DFT results

We ran vdW-DF2 on CaPtAs(110) surface (space group Pmc2_1) (11.7 Å film) and found that its E_vac − E_CBM is 3.6 eV. When the (11-20) surface of MgIn6Sn2 (space group P-3m1) (7.8 Å film) is calculated with optB88-vdW (remark: doubtful: it includes the strain energy of another functional's geometry), the E_surf is 0.4 J/m2. When Bi substituting for Pb (site 1 of 3) in Pb4Sn4Se3Te5 (space group Cm) (1 in 8) is calculated with rev-vdW-DF2 (remark: doubtful: it includes the strain energy of another functional's geometry), the ΔE_sub is 0.9 eV. We ran HSEsol on a neutral Pd-site vacancy (site 3 of 3) in Pd3NiGe4 (space group Pm) (32-atom cell) and found that its density of electronic states g(E) within roughly 0.4 eV on either side of the Fermi level is 0.244 states/eV per atom. When Al5PSb4 (space group Imm2) is calculated with WC, the calculated E_gap is 0.7 eV. When Co2ZrGe2 (space group Fmmm) is calculated with PET-OMat-S (machine-learned potential), the G_Hill is 68.28 GPa, the aggregate Young's modulus Y (VRH) is 178.8 GPa, the Poisson's ratio (Voigt–Reuss–Hill average) is 0.310, the speed of sound (longitudinal, polycrystalline) is 5.568 km s⁻¹, the aggregate shear-wave velocity V_S is 2.923 km s⁻¹ and the Debye temperature from elastic constants is 397.1 K. When Co3PdNi2(101) surface (space group P4/mmm) (9.8 Å film) is calculated with HISS (remark: doubtful: it includes the strain energy of another functional's geometry), the E_surf is 1.2 J/m2. When melilite-type Ba2CuGe2O7(100) surface (4.2 Å film) is calculated with HISS, the E_vac − E_CBM is 2.3 eV. We ran DFT (PBEsol) on the (100) surface of Rh4Co5 (space group I4/mmm) (7.7 Å film) and found that its E_surf is 2.7 J/m2. We ran r2SCAN meta-GGA on K2NiF4-type barium orthostannate and found that its E_f is -2.7 eV/atom. We ran DFT-LDA on Hg substituting for Al (site 5 of 5) in Ni2Al9 (space group P2_1/c) (1 in 36) (remark: doubtful: it includes the strain energy of another functional's geometry) and found that its ΔE_sub is 0.5 eV. We ran DFT (PBEsol) on a neutral Se vacancy in Y4TeSe2 (space group R-3m) (28-atom cell, from the pure elements) and found that its formation energy is 4.3 eV. We ran r2SCAN meta-GGA on IrCo2Al4 (space group Cmmm) and found that its density of electronic states g(E) within roughly 0.4 eV on either side of the Fermi level is 0.423 states/eV per atom, its G_Hill is 99.96 GPa, its aggregate Young's modulus Y (VRH) is 252.2 GPa, its Poisson's ratio (Voigt–Reuss–Hill average) is 0.262, its speed of sound (longitudinal, polycrystalline) is 6.485 km s⁻¹ and its aggregate shear-wave velocity V_S is 3.685 km s⁻¹. We ran SCAN+rVV10 on the (001) surface of MoIr2 (space group I41/amd) (11.5 Å film) (remark: doubtful: it includes the strain energy of another functional's geometry) and found that its E_surf is 3.9 J/m2. We ran MACE-MPA-0+D3(BJ) (machine-learned potential) on Bi substituting for Zn (site 1 of 3) in MgCdZn6S8 (space group P-42m) (1 in 12) and found that its ΔE_sub is 2.2 eV. We ran PET-MAD-S 1.6 (machine-learned potential) on CaAlSiH(11-20) surface (space group P3m1) (4.1 Å film) and found that its E_surf is 1.0 J/m2. We ran HSEsol on a neutral O-site vacancy in lead palladium oxide (space group Imma) (32-atom cell) (remark: doubtful: the average over energy may be far from the value at the Fermi level itself, and can even change the other way) and found that its density of electronic states g(E) within roughly 0.4 eV on either side of the Fermi level is 0.009 states/eV per atom. We ran r2SCAN+D3(BJ) on the neutral Hf self-interstitial in Hf2TaS5Te (space group P3m1) (36-atom cell, from the pure elements) and found that its formation energy is -1.7 eV. When the (11-20) surface of NiCu5 (space group P-3m1) (3.8 Å film) is calculated with MEAM (force field), the E_surf is 1.5 J/m2. When the neutral Ge self-interstitial in LaGeI (space group P-3m1) (24-atom cell, from the pure elements) is calculated with r2SCAN-L (remark: doubtful: it includes the strain energy of another functional's geometry), the formation energy is 2.4 eV. When TiAl5 (space group C2/m) is calculated with DFT-LDA, the density of electronic states g(E) within roughly 0.2 eV on either side of the Fermi level is 0.703 states/eV per atom. We ran DFT (PBEsol) on Ga6PAs5 (space group Cm) and found that its calculated E_gap is 0.6 eV. When a neutral Pt-site vacancy (site 2 of 2) in Ti2MnPt2CuAl2 (space group P-4m2) (32-atom cell, from the pure elements) is calculated with HSE06 hybrid DFT (remark: doubtful: it includes the strain energy of another functional's geometry), the formation energy is 4.2 eV. When Pt substituting for Si in stannite Cu2ZnSiTe4 (space group I-42m) (1 in 4) is calculated with DFT (PBEsol), the calculated HOMO-LUMO energy gap ΔE_HL is 0.000 eV.